Simulation summary

TiN(111) with θ(O) = 1 at the next N sites and θ(H) = 1/3 on top of the O, reaction C6H11O* + H* → C6H12O at a full inhibitor layer of 3-hexyne (bound by hexyne + H* → C6H11*; 3.1 per nm²), surface cell area 1.62 nm² by r2SCAN+rVV10 -> Bader charge of the reacting H atom at the transition state 0.62 e
amorphous HfO2 with 6.7 OH per 100 Å² of surface, reaction [C4H10O3Si]H* + Hf(NMe2)4 → [C4H10O3Si]Hf(NMe2)3* + HNMe2 (Hf(NMe2)4 = tetrakis(dimethylamido)hafnium) at a full inhibitor layer of butyltrihydroxysilane (bound by Si(nBu)(OH)3 + OH* → SiC4H11O3* + H2O; 4.2 per nm²), less one molecule per cell,, surface cell area 1.19 nm² by r2SCAN+rVV10 (remark: one patch of a glass that a learned potential made; the reference layer relaxed to a lower form) -> Bader charge of the reacting O atom at the transition state -1.52 e, Bader charge of the reacting H atom at the transition state 0.62 e, Bader charge of the reacting Hf atom at the transition state 2.44 e, Bader charge of the reacting N atom at the transition state -1.25 e
clean (0001) facet of Ru, reaction TiBr4 → TiBr3* + Br* at a full inhibitor layer of aniline (bound by aniline → C6H6N* + ½ H2; 1.9 per nm²), surface cell area 1.57 nm² by r2SCAN+rVV10 (remark: not checked against measurements) -> ΔE, separated reactants → adsorbed products -4.12 eV
bare W(110), reaction [C4H9S]* + TaCl5 → Cl* + [C4H9S]TaCl4 at a full inhibitor layer of butanethiol (bound by BuSH → C4H9S* + ½ H2; 6.1 per nm²), less one molecule per cell,, 1.48 nm² cell, gas at 10 Pa by transition-state theory on r2SCAN+rVV10 (remark: not checked against measurements; from a constrained structure, not a true saddle; other bonds change too; the reference layer relaxed to a lower form; the top may be a constrained point on the way into the layer; with estimated vibrations) -> log10 of the fraction of impinging molecules that react at 400 °C -7.1
amorphous SiO2 with 4.1 OH per nm², reaction O-H* + RuCpEt(CO)2 → O-RuEt(CO)2* + CpH (RuCpEt(CO)2 = dicarbonyl(cyclopentadienyl)(ethyl)ruthenium) at a full inhibitor layer of acetic acid (bound by AcOH + OH* → C2H3O2* + H2O; 3.4 per nm²), less one molecule per cell,, 1.45 nm² cell by r2SCAN+rVV10 (remark: not checked against measurements; one patch of a glass that a learned potential made; the slab has a lower form) -> transition-state energy relative to the separated reactants 0.79 eV, energy barrier with respect to the adsorbed state 1.54 eV, TS energy on the inhibited surface relative to that on the uninhibited surface, each at its best site 0.30 eV, ΔE, separated reactants → adsorbed products 0.18 eV, ΔE, separated reactants → separated products 1.06 eV